With r2SCAN+rVV10, we obtain for Nb$_2$Sn$_5$ (space group F222) a ΔH$_f$ of -0.09 eV atom⁻¹.
With PBE, we obtain for BaTh2Au3Si3 (space group P-6m2) a ΔH$_f$ of -0.74 eV atom⁻¹.
With r2SCAN, we obtain for MoNiSi (space group Pnma) a ΔH$_f$ of -0.48 eV atom⁻¹.
In the lab, MgO (NaCl type, Fm-3m) shows a formation enthalpy of -601.7 kJ/mol, or -3.118 eV/atom (298 K). With r2SCAN, we obtain for MgO (space group P63/mmc) a ΔH$_f$ of -2.88 eV atom⁻¹.